Simulation summary

[DFT-HSE06] MnO(OH) in P2_1: Eg (HSE06) = 1.55 eV
[DFT-HSE06] SrLaMnO4 in I4mm: Eg (HSE06) = 0.15 eV
[DFT-HSE06] double perovskite Sr2CaReO6: Eg (HSE06) = 0.99 eV
[DFT-HSE06] CaNi(CN)2 in R-3m: Eg (HSE06) = 0.38 eV
[DFT-HSE06] LiCrTe2 in Fd-3m: Eg (HSE06) = 0.25 eV
[DFT-HSE06] Na7Fe6O13 in R-3: Eg (HSE06) = 2.02 eV
[DFT-HSE06] CoSeO3·H2O in P-1: Eg (HSE06) = 4.91 eV
[DFT-HSE06] Eu2IF3 in P-3m1: Eg (HSE06) = 3.55 eV
[DFT-HSE06] LiNiWCl6 in P222_1: Eg (HSE06) = 2.37 eV
[DFT-HSE06] Fe3Mo(SO4)6 in R3: Eg (HSE06) = 1.09 eV
[DFT-HSE06] Y2Br3 in C2/m: Eg (HSE06) = 1.17 eV
[DFT-HSE06] KCoO2 in I-42d: Eg (HSE06) = 2.75 eV
[DFT-HSE06] Rb2MnBr5 in P4/mmm: Eg (HSE06) = 1.42 eV
[DFT-HSE06] MnSi2B2O8 in P-3: Eg (HSE06) = 6.71 eV
[DFT-HSE06] LiTl2FeCl6 in P4/mbm: Eg (HSE06) = 1.82 eV
[DFT-HSE06] K2ScCrF6 in Fm-3m: Eg (HSE06) = 0.79 eV